{"compound": "rhombohedral BaCo6Ga12", "space_group": "R-3m", "method": "r²SCAN", "mean Bader effective charge Q_B of Ba [e]": 1.24, "mean Bader effective charge Q_B of Co [e]": -0.47, "mean Bader effective charge Q_B of Ga [e]": 0.13}
{"compound": "monoclinic Sr2CaLaS4", "space_group": "P2/m", "method": "r2SCAN+rVV10", "mean Bader effective charge Q_B of Sr [e]": 1.46, "mean Bader effective charge Q_B of Ca [e]": 1.49, "mean Bader effective charge Q_B of La [e]": 1.73, "mean Bader effective charge Q_B of S [e]": -1.54}
{"compound": "monoclinic Cs2RbKI4", "space_group": "P2/m", "method": "r2SCAN+rVV10", "mean Bader effective charge Q_B of Cs [e]": 0.81, "mean Bader effective charge Q_B of Rb [e]": 0.82, "mean Bader effective charge Q_B of K [e]": 0.84, "mean Bader effective charge Q_B of I [e]": -0.82}
{"compound": "tetragonal NbPdAl", "space_group": "I4mm", "method": "r²SCAN", "mean Bader effective charge Q_B of Nb [e]": 0.37, "mean Bader effective charge Q_B of Pd [e]": -1.47, "mean Bader effective charge Q_B of Al [e]": 1.10}
{"compound": "orthorhombic Ca5Mg", "space_group": "Cmmm", "method": "r²SCAN", "mean Bader effective charge Q_B of Ca [e]": 0.46, "mean Bader effective charge Q_B of Mg [e]": -2.29}
{"compound": "orthorhombic LaNi6Ga6", "space_group": "Immm", "method": "r²SCAN", "mean Bader effective charge Q_B of La [e]": 1.38, "mean Bader effective charge Q_B of Ni [e]": -0.34, "mean Bader effective charge Q_B of Ga [e]": 0.11}
{"compound": "hexagonal ordered Y5Ge1.5Si1.5", "space_group": "P-62m", "method": "r²SCAN", "mean Bader effective charge Q_B of Y [e]": 1.45, "mean Bader effective charge Q_B of Ge [e]": -2.25, "mean Bader effective charge Q_B of Si [e]": -2.31}
{"compound": "Ta2NbGa", "space_group": "P4/mmm", "method": "r²SCAN", "mean Bader effective charge Q_B of Ta [e]": 0.32, "mean Bader effective charge Q_B of Nb [e]": 0.22, "mean Bader effective charge Q_B of Ga [e]": -0.86}
{"compound": "NaAcSn2Br8", "space_group": "P2/m", "method": "r2SCAN+rVV10", "mean Bader effective charge Q_B of Na [e]": 0.88, "mean Bader effective charge Q_B of Ac [e]": 2.18, "mean Bader effective charge Q_B of Sn [e]": 1.23, "mean Bader effective charge Q_B of Br [e]": -0.69}
{"compound": "tetragonal Pd4AuZn5", "space_group": "P4/mmm", "method": "r²SCAN", "mean Bader effective charge Q_B of Pd [e]": -0.48, "mean Bader effective charge Q_B of Au [e]": -0.56, "mean Bader effective charge Q_B of Zn [e]": 0.49}
{"compound": "tetragonal Ba4Sb2F", "space_group": "I4/mmm", "method": "r2SCAN+rVV10", "mean Bader effective charge Q_B of Ba [e]": 1.21, "mean Bader effective charge Q_B of Sb [e]": -1.97, "mean Bader effective charge Q_B of F [e]": -0.89}
{"compound": "orthorhombic Ti3VPd", "space_group": "Ima2", "method": "r²SCAN", "mean Bader effective charge Q_B of Ti [e]": 0.85, "mean Bader effective charge Q_B of V [e]": -0.31, "mean Bader effective charge Q_B of Pd [e]": -2.25}
{"compound": "orthorhombic Ag2BiInS4", "space_group": "Pmn21", "method": "r2SCAN+rVV10", "mean Bader effective charge Q_B of Ag [e]": 0.43, "mean Bader effective charge Q_B of Bi [e]": 1.32, "mean Bader effective charge Q_B of In [e]": 1.34, "mean Bader effective charge Q_B of S [e]": -0.88}
{"compound": "tetragonal TaVRu", "space_group": "I4mm", "method": "r²SCAN", "mean Bader effective charge Q_B of Ta [e]": 0.54, "mean Bader effective charge Q_B of V [e]": 0.71, "mean Bader effective charge Q_B of Ru [e]": -1.25}
{"compound": "monoclinic La2Rh2Zn3", "space_group": "C2/m", "method": "r²SCAN", "mean Bader effective charge Q_B of La [e]": 1.36, "mean Bader effective charge Q_B of Rh [e]": -1.11, "mean Bader effective charge Q_B of Zn [e]": -0.17}
{"compound": "orthorhombic Sc11Ag4Zn9", "space_group": "Cmmm", "method": "r²SCAN", "mean Bader effective charge Q_B of Sc [e]": 1.48, "mean Bader effective charge Q_B of Ag [e]": -1.31, "mean Bader effective charge Q_B of Zn [e]": -1.22}
{"compound": "trigonal Rb3Np2PuTe6", "space_group": "P-31m", "method": "r2SCAN+rVV10", "mean Bader effective charge Q_B of Rb [e]": 0.78, "mean Bader effective charge Q_B of Np [e]": 1.68, "mean Bader effective charge Q_B of Pu [e]": 1.61, "mean Bader effective charge Q_B of Te [e]": -1.22}
{"compound": "cubic AlNpF6", "space_group": "Fm-3m", "method": "r2SCAN+U", "mean Bader effective charge Q_B of Al [e]": 2.65, "mean Bader effective charge Q_B of Np [e]": 2.43, "mean Bader effective charge Q_B of F [e]": -0.85}
{"compound": "orthorhombic TaV3C2", "space_group": "Imma", "method": "r²SCAN", "mean Bader effective charge Q_B of Ta [e]": 1.04, "mean Bader effective charge Q_B of V [e]": 1.04, "mean Bader effective charge Q_B of C [e]": -2.08}
{"compound": "Rh2Si", "space_group": "Fm-3m", "method": "r²SCAN", "mean Bader effective charge Q_B of Rh [e]": -0.59, "mean Bader effective charge Q_B of Si [e]": 1.18}
{"compound": "KNa5H6", "space_group": "C2/m", "method": "r²SCAN", "mean Bader effective charge Q_B of K [e]": 0.74, "mean Bader effective charge Q_B of Na [e]": 0.83, "mean Bader effective charge Q_B of H [e]": -0.82}
{"compound": "cubic ScPdPtSn", "space_group": "F-43m", "method": "r²SCAN", "mean Bader effective charge Q_B of Sc [e]": 1.66, "mean Bader effective charge Q_B of Pd [e]": -0.72, "mean Bader effective charge Q_B of Pt [e]": -1.39, "mean Bader effective charge Q_B of Sn [e]": 0.46}
{"compound": "6H-rubidium manganese trichloride", "method": "r2SCAN+U+rVV10", "mean Bader effective charge Q_B of Rb [e]": 0.89, "mean Bader effective charge Q_B of Mn [e]": 1.45, "mean Bader effective charge Q_B of Cl [e]": -0.78}
{"compound": "rhombohedral BaRhZn2", "space_group": "R-3m", "method": "r²SCAN", "mean Bader effective charge Q_B of Ba [e]": 1.22, "mean Bader effective charge Q_B of Rh [e]": -1.08, "mean Bader effective charge Q_B of Zn [e]": -0.07}
{"compound": "Ta3VSe8", "space_group": "R-3m", "method": "r2SCAN+rVV10", "mean Bader effective charge Q_B of Ta [e]": 1.79, "mean Bader effective charge Q_B of V [e]": 1.32, "mean Bader effective charge Q_B of Se [e]": -0.84}
{"compound": "monoclinic Na3Mn(BO3)(PO4)", "space_group": "P21/m", "method": "r2SCAN+U", "mean Bader effective charge Q_B of Na [e]": 0.89, "mean Bader effective charge Q_B of Mn [e]": 1.86, "mean Bader effective charge Q_B of B [e]": 2.39, "mean Bader effective charge Q_B of P [e]": 3.87, "mean Bader effective charge Q_B of O [e]": -1.54}
{"compound": "triclinic Ni8Rh6Zn", "space_group": "P-1", "method": "r²SCAN", "mean Bader effective charge Q_B of Ni [e]": 0.13, "mean Bader effective charge Q_B of Rh [e]": -0.25, "mean Bader effective charge Q_B of Zn [e]": 0.41}
{"compound": "tetragonal Ba2BiCoO6", "space_group": "I4/mmm", "method": "r2SCAN+U", "mean Bader effective charge Q_B of Ba [e]": 1.59, "mean Bader effective charge Q_B of Bi [e]": 2.52, "mean Bader effective charge Q_B of Co [e]": 1.75, "mean Bader effective charge Q_B of O [e]": -1.24}
{"compound": "tetragonal Hf3TaNi12", "space_group": "P4/mmm", "method": "r²SCAN", "mean Bader effective charge Q_B of Hf [e]": 1.63, "mean Bader effective charge Q_B of Ta [e]": 1.35, "mean Bader effective charge Q_B of Ni [e]": -0.52}
{"compound": "PtGa", "space_group": "P213", "method": "r²SCAN", "mean Bader effective charge Q_B of Pt [e]": -0.82, "mean Bader effective charge Q_B of Ga [e]": 0.82}
{"compound": "tetragonal Ca2Rh4GaAs3", "space_group": "P-4m2", "method": "r²SCAN", "mean Bader effective charge Q_B of Ca [e]": 1.42, "mean Bader effective charge Q_B of Rh [e]": -0.59, "mean Bader effective charge Q_B of Ga [e]": 0.44, "mean Bader effective charge Q_B of As [e]": -0.31}
{"compound": "orthorhombic YCuS2", "space_group": "P212121", "method": "r²SCAN", "mean Bader effective charge Q_B of Y [e]": 2.00, "mean Bader effective charge Q_B of Cu [e]": 0.50, "mean Bader effective charge Q_B of S [e]": -1.25}